formula	space group	system	functional	lowest ω_opt(Γ) (< 0 if imaginary) [cm-1]
MgCdGe2As4	I-4	+1% uniaxial strain along [100]	PBE0	60.84